DFT results

| Formula | Symmetry | System | Functional | E_form [eV atom⁻¹] |
|---|---|---|---|---|
| Ru2VSi | Fm-3m | no spin | r²SCAN | -0.6 |
| triclinic LiZn7V7O28S | P1, #1 | - | r²SCANh | -2.2 |